compound; case; theory; remark; quadrupole coupling C_Q of ¹¹⁵In [MHz]; field-gradient asymmetry η
amorphous InGaZnO4 of low density (5.24 g/cm³); "In atom (with a share of the trapped electrons; neighbours O at 2.09, 2.19, 2.21 and 2.57 Å; nearest metal In at 2.74 Å; 1.56 Å from the defect) at an O vacancy holding one H (charge -1; as H on metal; the missing O was bonded to 2 In and 1 Ga; nearest metals In at 1.6 Å, In at 2.0 Å, In at 2.9 Å, In at 3.5 Å and Ga at 3.5 Å)"; LAK on r2SCAN geometries; "such values missed their lab check, which had only other elements; a learned potential made the glass; metals trap two of the electrons, and in HSE06 such forms are almost never as stable as charge +1"; -357; 0.09